Calculated properties

According to PBEsol, InCl (space group Cmcm) (+0.75% biaxial strain in the (001) plane) (remark: without LO-TO splitting) has a highest-frequency Γ mode without LO–TO splitting of 130 cm-1.
At the HSE06 level, cubic RuRhP (space group F4̄3m) (remark: without LO-TO splitting) shows a highest-frequency Γ mode without LO–TO splitting of 348 cm-1.
According to PET-OMat-S (machine-learned potential), orthorhombic NbW₂TiC₄ (space group Cmm2) (remark: without LO-TO splitting) has a highest-frequency Γ mode without LO–TO splitting of 627 cm-1.
At the PET-OMAD-S (machine-learned potential) level, CuHg2GaS4 (space group I-4) (remark: without LO-TO splitting) shows a highest-frequency Γ mode without LO–TO splitting of 333 cm-1.